First-principles data

Within HSE06 hybrid DFT, ZrTiNi4Si12 [C2/m] (remark: doubtful: it includes the strain energy of another functional's geometry) is found to have an energy of mixing from TiNi2Si6 and ZrNi2Si6 in the Immm structure of 10.24 meV/atom.